formula & symmetry & system & theory & result & lab value \\
\hline
AlGaIn2O6 & R3 & ε_biax = +1.6% in the (0001) plane & PBE & lattice parameter along the a axis 5.375 angstrom; unit-cell parameter c 13.76 angstrom; ρ 6.110 g/cm³; average nearest-neighbour interatomic distance 2.011 angstrom; minimum first-shell distance around Al 1.968 angstrom; d_max from Al to its first coordination shell 1.992 angstrom & - \\
B1 LaS & - & - & PBEsol & lattice parameter along the a axis 5.803 angstrom; ρ 5.810 g/cm³; average nearest-neighbour interatomic distance 2.902 angstrom & a = 5.84 Å (rock-salt), density = 5.61 g/cm³ (x-ray) \\
NbTaO5 & Pmc21 & - & r²SCAN & lattice parameter along the a axis 3.557 angstrom; b lattice parameter 12.12 angstrom; unit-cell parameter c 5.599 angstrom; ρ 4.868 g/cm³; average nearest-neighbour interatomic distance 1.855 angstrom; minimum first-shell distance around O 1.794 angstrom & - \\
ScGdO3 & P3m1 & - & PBEsol & lattice parameter along the a axis 3.553 angstrom; unit-cell parameter c 5.690 angstrom; ρ 6.679 g/cm³; average nearest-neighbour interatomic distance 2.159 angstrom & ScGdO3 (perovskite, Pnma): density = 6.638 g/cm³ (from unit-cell volume) \\
AlB5N6 & R32 & - & PBE+D3(BJ) & lattice parameter along the a axis 4.527 angstrom; unit-cell parameter c 19.35 angstrom; ρ 2.395 g/cm³; average nearest-neighbour interatomic distance 1.486 angstrom; minimum first-shell distance around Al 1.730 angstrom; d_max from Al to its first coordination shell 1.730 angstrom & - \\
CoNiGeSi & P21 & +1.5% biaxial strain in the (010) plane & PBEsol & lattice parameter along the a axis 4.580 angstrom; b lattice parameter 4.471 angstrom; unit-cell parameter c 4.592 angstrom; ρ 7.712 g/cm³; average nearest-neighbour interatomic distance 2.337 angstrom; minimum first-shell distance around Si 2.307 angstrom & - \\
Si3GeO8 & Pmmm & +1% uniaxial strain along [100] & r²SCAN & lattice parameter along the a axis 2.751 angstrom; b lattice parameter 5.970 angstrom; unit-cell parameter c 6.001 angstrom; ρ 4.800 g/cm³; average nearest-neighbour interatomic distance 1.787 angstrom; minimum first-shell distance around O 1.763 angstrom & - \\
Mg2Zn2S3Se & P3m1 & - & PBEsol & lattice parameter along the a axis 3.944 angstrom; unit-cell parameter c 12.86 angstrom; ρ 3.397 g/cm³; average nearest-neighbour interatomic distance 2.387 angstrom; minimum first-shell distance around S 2.319 angstrom; d_max from S to its first coordination shell 2.457 angstrom & - \\
VZrSr2O6 & P4/mmm & ε_biax = +4.5% in the (001) plane & PBE & lattice parameter along the a axis 5.925 angstrom; unit-cell parameter c 3.963 angstrom; ρ 4.935 g/cm³; average nearest-neighbour interatomic distance 2.178 angstrom; minimum first-shell distance around Sr 2.884 angstrom; d_max from Sr to its first coordination shell 2.962 angstrom & - \\
AlTaO4 & P2/c & - & PBE & lattice parameter along the a axis 4.564 angstrom; b lattice parameter 5.518 angstrom; unit-cell parameter c 4.932 angstrom; ρ 7.274 g/cm³; average nearest-neighbour interatomic distance 1.919 angstrom; lattice angle β of the conventional cell 91.15 ° & AlTaO4 (alumotantite, Pbcn): density = 7.47 g/cm³ \\
AlGaNAs & Pmm2 & - & r²SCAN & lattice parameter along the a axis 3.539 angstrom; b lattice parameter 3.619 angstrom; unit-cell parameter c 5.010 angstrom; ρ 4.804 g/cm³; average nearest-neighbour interatomic distance 2.097 angstrom; minimum first-shell distance around As 2.349 angstrom & - \\
Zr3Co8Al & R3m & -3.6% uniaxial strain along [0001] & PBE & lattice parameter along the a axis 4.891 angstrom; unit-cell parameter c 22.88 angstrom; ρ 8.117 g/cm³; average nearest-neighbour interatomic distance 2.482 angstrom; minimum first-shell distance around Co 2.348 angstrom; d_max from Co to its first coordination shell 2.886 angstrom & - \\
anatase TiO2 & - & - & r²SCAN & lattice parameter along the a axis 3.786 angstrom; unit-cell parameter c 9.590 angstrom; ρ 3.858 g/cm³; average nearest-neighbour interatomic distance 1.937 angstrom & a = 3.784, c = 9.507 Å (anatase), density = 3.8 g/cm³ (anatase, powder, 298 K) \\
Si2CGe & P3m1 & - & PBEsol & lattice parameter along the a axis 3.409 angstrom; unit-cell parameter c 5.942 angstrom; ρ 3.909 g/cm³; average nearest-neighbour interatomic distance 2.031 angstrom; minimum first-shell distance around Ge 2.276 angstrom; d_max from Ge to its first coordination shell 2.378 angstrom & - \\
Ni5PdFeMn & Immm & ε_biax = -1.2% in the (010) plane & PBEsol & lattice parameter along the a axis 4.997 angstrom; b lattice parameter 5.106 angstrom; unit-cell parameter c 7.014 angstrom; ρ 9.477 g/cm³; average nearest-neighbour interatomic distance 2.498 angstrom; minimum first-shell distance around Ni 2.498 angstrom & - \\
BiSb & R3m & - & PBEsol & lattice parameter along the a axis 4.434 angstrom; unit-cell parameter c 11.37 angstrom; ρ 8.508 g/cm³; average nearest-neighbour interatomic distance 3.004 angstrom; minimum first-shell distance around Sb 3.004 angstrom; d_max from Sb to its first coordination shell 3.388 angstrom & BiSb (R-3m): density = 8.392 g/cm³ (284.15 K, specific gravity of Bi-Sb alloy) \\